r²SCAN gives a (210)-oriented MgCd3Se4 surface (P-43m, #215) a surface energy of 0.49 J/m2.